Within r2SCAN+D3(BJ), LuBrI2 (P21/m, #11) ((010) in-plane biaxial strain of +0.75%) is found to have a min. optical phonon freq. at Γ (imag. as negative) of 28.54 cm^-1.